Simulation summary

When the (10-10) surface of Mg3TiRh4 [R-3m] (3.8 Å film) is calculated with PET-OMAD-S (machine-learned potential), the surface energy is 2.0 J m⁻².

When a (100)-oriented film of Sn₃IrLa (thickness t ≈ 10 Å (ordered-cell indices), Ge substitution at the outermost Sn sites) is calculated with r2SCAN meta-GGA, the N(E) within ~0.2 eV of EF is 0.498 states/eV per atom.

We ran r2SCAN meta-GGA on tetragonal Ni₂CoMo [I4/mmm] and found that its calculated bandgap energy is 0.0 eV.

We ran r2SCAN meta-GGA on Mn substituting for Ti in Ti2TaSn [P42/mmc] (1 in 16) (remark: doubtful: the cells may be in different spin or electronic states, so their differences needn't come from the stated change) and found that its ΔE_sub is 0.1 eV.

When a neutral Zn self-interstitial (Znᵢ) in monoclinic Zn₃Au₂Sc₂ [C2/m] (28-atom supercell, elemental reference states) is calculated with HSE06 hybrid DFT (remark: doubtful: it includes the strain energy of another functional's geometry), the formation energy is 0.7 eV.

When trigonal V₂TiHf₂Se₁₀ [P3̄m1] is calculated with TM, the N(E) within ~0.4 eV of EF is 0.454 states/eV per atom, the spin polarization around the Fermi energy is 60.10 % and the largest atomic spin magnetic moment is 1.357 μ_B.

When the (010) monoclinic Ag₂Ca₃Ge₄ surface [C2/m] (4.4 Å thick film) is calculated with DFT (PBEsol), the vacuum work function is 3.5 eV.

We ran HSE06 hybrid DFT on a (100)-oriented film of GaRuMg (thickness t ≈ 10 Å (ordered-cell indices), In substitution at the outermost Ga sites) and found that its calculated bandgap energy is 0.0 eV.

We ran HSE12s on Mn substituting for Co in Sc3Co2Ga [P4/mmm] (1 in 8) and found that its N(E) within ~0.4 eV of EF is 0.413 states/eV per atom, its spin polarization around the Fermi energy is 10.14 % and its largest atomic spin magnetic moment is 4.444 μ_B.

We ran DFT-LDA on a neutral Ge vacancy (site 3 of 3) in SnGe7 [R3] (32-atom cell, Ge-rich) (remark: doubtful: it includes the strain energy of another functional's geometry) and found that its formation energy is 0.8 eV.

We ran HSE12s on the (0001) rhombohedral ZrCaO₃ surface [R3̄] (10.1 Å thick film) and found that its calculated bandgap energy is 4.8 eV.

We ran r2SCAN meta-GGA on Hf6PtTe2 [P-62m] and found that its N(E) within ~0.2 eV of EF is 0.464 states/eV per atom.